Formula; System; Method; Remark; Result
elementary step HCHO* → HCO* + H* on Ir(111) precovered with 1.9 cyclopentadienyl groups per nm²; lateral cell area: 1.61 nm²; harmonic transition-state theory on RPBE//rev-vdW-DF2; "the layer has a lower arrangement that the search missed; the saddle is mainly another motion than the bond's breaking"; "log10 of the forward rate constant in s⁻¹ (200 °C) 12.8; log10 of the forward rate constant in s⁻¹ (300 °C) 12.8; log10 of the forward rate constant in s⁻¹ (400 °C) 12.8; log10 of the backward rate constant in s⁻¹ (300 °C, per site at unit coverages) 5.8"
elementary step HCOOH* → COOH* + H* on Ru(101̄5) precovered with 1.8 cyclopentadienyl groups per nm²; lateral cell area: 1.69 nm²; harmonic transition-state theory on rev-vdW-DF2; "this method missed its lab check on clean surfaces' barriers; no saddle, as the path falls straight to the products"; "log10 of the forward rate constant in s⁻¹ (200 °C) 13.0; log10 of the forward rate constant in s⁻¹ (300 °C) 13.1; log10 of the forward rate constant in s⁻¹ (400 °C) 13.1; log10 of the backward rate constant in s⁻¹ (300 °C, per site at unit coverages) 4.6"
reaction Rh(acac)(cod)* → Rh(cod)* + acac* on Rh(111) precovered with 5.1 O per nm²; 1.57 nm² cell, acac: acetylacetonate, cod: 1,5-cyclooctadiene; harmonic transition-state theory on rev-vdW-DF2; "this method missed its lab check on clean surfaces' barriers; DFT didn't follow the whole path; may be too fast, as any rise to the separated fragments isn't counted"; "log10 of the forward rate constant in s⁻¹ (200 °C) 10.8; log10 of the forward rate constant in s⁻¹ (300 °C) 11.5; log10 of the forward rate constant in s⁻¹ (400 °C) 12.0; log10 of the reaction probability per collision from the gas (300 °C, if the layer doesn't block it) 0.0"
the reaction CH2C(CH2)N* → CH2CN* + CH2* on Al-terminated NiAl(100); -; harmonic transition-state theory on rev-vdW-DF2; this method missed its lab check on barriers; "log10 of the forward rate constant in s⁻¹ (200 °C) -11.1; log10 of the forward rate constant in s⁻¹ (300 °C) -6.7; log10 of the forward rate constant in s⁻¹ (400 °C) -3.5; log10 of the backward rate constant in s⁻¹ (300 °C, per site at unit coverages) -2.7"